{"formula": "Ti5Al2C3", "sg": "R-3m", "xc": "r2SCAN", "electronic DOS in a window of about ±0.4 eV centered on the Fermi energy [states/eV per atom]": 0.319}
{"formula": "SnGe7Si4", "sg": "P3m1", "case": "substitutional arsenic impurity at the silicon site (site 4 of 4), 1-in-12 replacement", "xc": "AM05", "calculated energy of the lowest unoccupied state relative to the highest occupied state [eV]": 0.000}